DFT results

Calculations on Al₅Rh₄Ir in #83 with PBE (remark: doubtful) yield a DOS within ~0.4 eV of EF of 0.270 states/eV per atom.
With RPBE+D3, we obtain for In₃AsSbP in #36 a DOS within ~0.4 eV of EF of 0.419 states/eV per atom.